Computed values

Formula & Symmetry & System & Functional & Remark & Result \\
\hline
Rb2CdO2 & Pbcn & (001) surface, 9.4 Å film & TASK & doubtful & calculated energy band gap 2.57 eV \\
SnMgGe2O6 & C2/c & (001) slab, film thickness 5.4 Å & PBEsol & - & surface energy per unit area 0.56 J/m² \\